First-principles data

* TbSeO$_{3}$Cl in Pnma: DFT-r2SCAN electrons per atom (filled shells, Tb 5d) 1.2, band centre from the valence band top (filled shells, Tb 5d) -2.65 eV, electrons per atom (filled shells, Se 4p) 2.1, band centre from the valence band top (filled shells, Se 4p) -4.53 eV, electrons per atom (filled shells, Cl 3p) 5.5, band centre from the valence band top (filled shells, Cl 3p) -1.13 eV
* Pd$_{12}$Y$_{3}$La in P4/mmm: DFT-r2SCAN electrons per atom (filled shells, La 5d) 2.2, band centre from the Fermi level (filled shells, La 5d) -2.97 eV, electrons per atom (filled shells, La 4f) 0.3, band centre from the Fermi level (filled shells, La 4f) -2.44 eV, electrons per atom (filled shells, Y 4d) 1.9, band centre from the Fermi level (filled shells, Y 4d) -2.78 eV